DFT results

Formula  Symmetry  System  Functional  Remark  off-center displacement of Sn [Å]
beta-Si3N4  P63/m  Sn on Si's site, neutral  r2SCAN  -  0.09
4H-SiC  P63mc  Sn on C's site, 4H polytype, hexagonal (h) C site, charge +1, 1 unpaired electron  r2SCAN  rough, as its electronic state depends on the k-points  0.04
alpha-alumina  -  Sn substitutional on Al (SnAl), charge +1  r2SCAN  -  0.06
diamond (carbon)  -  Sn at a substitutional site (SnC), neutral  r2SCAN  -  0.00